Computed values

Formula; Case; Theory; Remark; Result
t-HfO₂ (101) slab in vacuum (P42/nmc, 5 cation layers); top and bottom surfaces each with 1 HCl added per 45 Å², Miller indices of the 3.6 × 3.6 × 5.2 Å cell; one-shot HSE06 on r2SCAN+rVV10 orbitals and geometries; "not checked against measurements; the bare film is only metastable"; E_ads per HCl on the clean slab (negative if exothermic) -1.976 eV
Pca2_1 Hf₀.₅Zr₀.₅O₂ (010) slab in vacuum (6 cation layers); polar axis along c, alternating Hf and Zr planes, 1 HF adsorbed per 27 Å² surface cell on each side; r2SCAN+rVV10; "not checked against measurements; the bare film is only metastable"; E_ads per HF on the clean slab (negative if exothermic) -2.505 eV